Formula  Space group  lab value  Functional  Calculated electronic band gap [eV]
AgSbF4  I41md  -  HSE06 hybrid DFT  3.51
Ca6TiO8  Fm-3m  -  HSE06 hybrid DFT  5.20
AgAsSe2  P3m1  AgAsSe2 (rocksalt (B1), Fm-3m): band gap 0.9 eV  HSE06 hybrid DFT  0.63
PbTiO3 (PTO)  P21/m  -  HSE06 hybrid DFT  3.78